Simulation summary

We ran r²SCAN on r²SCAN+rVV10 geometries on an M-phase (P21/c) HfO₂ (011) film with 8 layers of metal ions and vacuum on both sides (with 1 NH3 taken up on each face per 37 Å² cell) (remark: not checked against measurements; sensitive to the arrangement of H) and found that its magnitude of the difference between its faces' vacuum levels is 0.01 eV.